First-principles data

InSnCrF6 (P3, no. 143) | r2SCAN+rVV10 (remark: doubtful) | magnetization M 0.3 Bohr magnetons per atom
Y3Sc2GaN6 (Cmmm, no. 65) | DFT (PBEsol) | enthalpy of formation -1.5 eV per atom